Calculated properties

formula	symmetry	system	theory	remark	result
Ba$_{2}$CaB$_{2}$S$_{6}$	C2/m	phosphorus atom occupying a sulfur lattice site (PS) (site 1 of 2), 1 of 18 replaced	hybrid DFT (HSE06)	doubtful: it includes the strain energy of another functional's geometry	substitutional energy 2.5 eV
Cu3Au-type PtNi$_{3}$	-	-	PBEsol+DMFT	-	largest long-lived d-shell local moment in the paramagnetic state 0.305 Bohr magnetons; largest unscreened (instantaneous) d-shell local moment 1.053 Bohr magnetons
Y$_{3}$PtPd$_{2}$In$_{3}$(10$\bar{1}$0) surface	P$\bar{6}$2m	13.1-Å-thick slab	GAM	doubtful: it includes the strain energy of another functional's geometry	surface energy per unit area 1.2 J m-2
Mg$_{4}$CuGa	C2/c	neutral copper-on-gallium antisite defect (CuGa), 24-atom supercell, elemental reference states	DFT (PBEsol)	-	E$_{f}$ 0.5 eV